Calculated properties

| Crystal | Case | Method | Remark | IR intensity per cell with the field normal to the surface [km/mol] |
|---|---|---|---|---|
| (101) surface of α-cristobalite SiO$_2$ with 4.9 Q³ silanols/nm² | band of the umbrella of CH3 bonded to O (3 modes per cell) at the reacting site after the step Hf-O-H* + Ti(OMe)4 → Hf-O-Ti(OMe)3* + MeOH (earlier: HfCl4 binds at O-H and loses Cl as HCl, then H2O replaces the grafted group's Cl with OH, releasing HCl (three times)), 1.6 nm² surface cell | r²SCAN+rVV10 | not checked against measurements; the product may have lower forms | 1.7 |